Q: What does PBEsol give for P_Se in cubic Tl3VSe4 [I-43m] (6.25% P-doped)?
A: The total spin moment m_s of the cell is 1 Bohr magnetons and the highest spin magnetic moment among all atomic sites is 0.152 Bohr magnetons.

Task: estimate the r²SCAN result for Ti substituting for Ga in In2GaAlSb4 [P-4m2] (1 in 4).
Answer: total spin moment m_s of the cell 1 Bohr magnetons and highest spin magnetic moment among all atomic sites 0.880 Bohr magnetons

Task: estimate the PBEsol result for a neutral Sb-on-In antisite in InGaSb2 [P3m1] (36-atom cell) (remark: doubtful).
Answer: total spin moment m_s of the cell 0.239 Bohr magnetons and highest spin magnetic moment among all atomic sites 0.028 Bohr magnetons

Q: What does PBE give for Se substituting for Cl (next to 1 Cd and 1 Pb) in Cs2PbCdCl6 [P4/mmm] (1 in 24)?
A: The total spin moment m_s of the cell is 1.002 Bohr magnetons and the highest spin magnetic moment among all atomic sites is 0.503 Bohr magnetons.

Q: What does PBE give for a neutral Ga vacancy (next to 1 As and 3 Sb) in Ga3AsSb2 [Cm] (30-atom cell) (remark: doubtful)?
A: The total spin moment m_s of the cell is 0.495 Bohr magnetons and the highest spin magnetic moment among all atomic sites is 0.072 Bohr magnetons.

Q: What does r²SCAN give for neutral Vac_N (site 3 of 6) in monoclinic Ga2AlN3 [Cm] (36 atoms per supercell)?
A: The total spin moment m_s of the cell is 1 Bohr magnetons and the highest spin magnetic moment among all atomic sites is 0.069 Bohr magnetons.

Task: estimate the r²SCAN result for neutral Vac_Ba in cubic Ba2ZrTiO6 [Fm-3m] (40 atoms per supercell) (remark: doubtful: the moment doesn't fit the electron count, so bands are partly filled on this k-mesh).
Answer: total spin moment m_s of the cell 0.667 Bohr magnetons and highest spin magnetic moment among all atomic sites 0.035 Bohr magnetons

Task: estimate the r²SCAN result for Cu_Zr in orthorhombic ordered Hf0.5Zr0.5O2 [Cmmm] (1 of 4 replaced) (remark: doubtful: the moment doesn't fit the electron count, so bands are partly filled on this k-mesh).
Answer: total spin moment m_s of the cell 1.475 Bohr magnetons and highest spin magnetic moment among all atomic sites 0.752 Bohr magnetons

Task: estimate the PBEsol result for Te substituting for Cl in TlCl [Cmcm] (1 in 12).
Answer: total spin moment m_s of the cell 0.965 Bohr magnetons and highest spin magnetic moment among all atomic sites 0.319 Bohr magnetons

Task: estimate the PBE result for neutral Vac_Cd in zincblende cadmium oxide (32 atoms per supercell).
Answer: total spin moment m_s of the cell 1.992 Bohr magnetons and highest spin magnetic moment among all atomic sites 0.277 Bohr magnetons

Task: estimate the PBEsol+D3 result for Si substituting for As in In5GaN4As2 [P31m] (1 in 6) (remark: doubtful).
Answer: total spin moment m_s of the cell 0.246 Bohr magnetons and highest spin magnetic moment among all atomic sites 0.066 Bohr magnetons

Q: What does WC give for N substituting for O (site 1 of 3) in Si2CO6 [C2] (4.17% N)?
A: The total spin moment m_s of the cell is 1 Bohr magnetons and the highest spin magnetic moment among all atomic sites is 0.291 Bohr magnetons.

Task: estimate the PW91 result for Si_N (next to 4 In and 2 Sc) in tetragonal Sc2InN3 [I4/mmm] (1 of 15 replaced) (remark: doubtful).
Answer: total spin moment m_s of the cell 0.981 Bohr magnetons

Q: What does PBE give for neutral B_C in hexagonal lithium borocarbide [P63/mmc] (54 atoms per supercell) (remark: doubtful: the moment doesn't fit the electron count, so bands are partly filled on this k-mesh)?
A: The total spin moment m_s of the cell is 0.554 Bohr magnetons and the highest spin magnetic moment among all atomic sites is 0.080 Bohr magnetons.

Task: estimate the WC result for neutral Vac_Ge (site 4 of 7) in trigonal Ge7Si5 [P3m1] (48 atoms per supercell) (remark: doubtful: the moment doesn't fit the electron count, so bands are partly filled on this k-mesh).
Answer: total spin moment m_s of the cell 0.664 Bohr magnetons and highest spin magnetic moment among all atomic sites 0.309 Bohr magnetons

Task: estimate the PBEsol result for B substituting for Ge (site 2 of 2) in MgZnGe2O6 [R3] (1 in 8).
Answer: total spin moment m_s of the cell 1 Bohr magnetons and highest spin magnetic moment among all atomic sites 0.142 Bohr magnetons

Task: estimate the BLYP result for a vanadium substitutional on zirconium (8-fold site) in tetragonal Zr3GeO8 [I-42m] (1 of 6 replaced) (remark: doubtful).
Answer: total spin moment m_s of the cell 1 Bohr magnetons

Task: estimate the HSE06 result for Co_Ga in rhombohedral ordered In0.5Ga0.5Se [R3m] (1 of 7 replaced).
Answer: total spin moment m_s of the cell 2 Bohr magnetons and highest spin magnetic moment among all atomic sites 2.315 Bohr magnetons

Q: What does LDA give for Zr_Bi in orthorhombic CuBiSCl2 [Cmcm] (25% Zr-doped) (remark: doubtful: the moment doesn't fit the electron count, so bands are partly filled on this k-mesh)?
A: The total spin moment m_s of the cell is 0.782 Bohr magnetons and the highest spin magnetic moment among all atomic sites is 0.391 Bohr magnetons.

Task: estimate the PBE result for N substituting for O (site 1 of 3) in Mg4CoO5 [R-3m] (20% N).
Answer: total spin moment m_s of the cell 0.000 Bohr magnetons and highest spin magnetic moment among all atomic sites 0.000 Bohr magnetons

Q: What does r²SCAN give for Al_Si in chalcopyrite magnesium silicon nitride (25% Al-doped)?
A: The total spin moment m_s of the cell is 1 Bohr magnetons and the highest spin magnetic moment among all atomic sites is 0.164 Bohr magnetons.

Q: What does PBEsol give for Ag_Si in orthorhombic ordered Ge0.5Si0.5O2 [Cmmm] (1 of 4 replaced) (remark: doubtful: the moment doesn't fit the electron count, so bands are partly filled on this k-mesh)?
A: The total spin moment m_s of the cell is 0.500 Bohr magnetons and the highest spin magnetic moment among all atomic sites is 0.179 Bohr magnetons.

Task: estimate the r²SCAN result for Se substituting for Br (site 3 of 3) in K2SnBr6 [P21/c] (8.33% Se).
Answer: total spin moment m_s of the cell 1 Bohr magnetons and highest spin magnetic moment among all atomic sites 0.525 Bohr magnetons

Q: What does PBEsol give for Al_Ge (4-fold site) in gamma-germanium nitride [Fd-3m] (1 of 12 replaced)?
A: The total spin moment m_s of the cell is 0.938 Bohr magnetons and the highest spin magnetic moment among all atomic sites is 0.037 Bohr magnetons.

Q: What does r2SCAN+D4 give for neutral N_i in aluminum nitride (48 atoms per supercell)?
A: The total spin moment m_s of the cell is 1 Bohr magnetons and the highest spin magnetic moment among all atomic sites is 0.299 Bohr magnetons.

Task: estimate the TPSS result for Cl_Se in cubic ordered MgTe0.25Se0.75 [P-43m] (1 of 12 replaced) (remark: doubtful: the moment doesn't fit the electron count, so bands are partly filled on this k-mesh).
Answer: total spin moment m_s of the cell 0.750 Bohr magnetons and highest spin magnetic moment among all atomic sites 0.015 Bohr magnetons

Task: estimate the PBEsol result for neutral Zn_N (next to 3 Si and 1 Zn) in rhombohedral zinc silicon nitride [R3m] (28 atoms per supercell).
Answer: total spin moment m_s of the cell 0.924 Bohr magnetons and highest spin magnetic moment among all atomic sites 0.063 Bohr magnetons

Q: What does PBEsol give for a neutral F interstitial in Ba2CaWO6 [I4/m] (30-atom cell)?
A: The total spin moment m_s of the cell is 1 Bohr magnetons and the highest spin magnetic moment among all atomic sites is 0.433 Bohr magnetons.

Task: estimate the PBE result for Ge_Ga (site 2 of 3) in monoclinic ordered FeGa1.5Al1.5 [P2/m] (1 of 12 replaced) (remark: doubtful: the moment doesn't fit the electron count, so bands are partly filled on this k-mesh).
Answer: total spin moment m_s of the cell 0.711 Bohr magnetons and highest spin magnetic moment among all atomic sites 0.111 Bohr magnetons

Task: estimate the LDA result for neutral Vac_Cr (site 2 of 2) in trigonal chromium(III) chloride [P3212] (24 atoms per supercell).
Answer: total spin moment m_s of the cell 12 Bohr magnetons and highest spin magnetic moment among all atomic sites 2.546 Bohr magnetons

Q: What does PBE+U give for Mn substituting for Li in LiSiNO [Pca21] (1 in 8)?
A: The total spin moment m_s of the cell is 4 Bohr magnetons and the highest spin magnetic moment among all atomic sites is 4.144 Bohr magnetons.

Q: What does HSE06 give for N substituting for O in Cs3CuO [P63/mmc] (1 in 6) (remark: doubtful)?
A: The total spin moment m_s of the cell is 1 Bohr magnetons.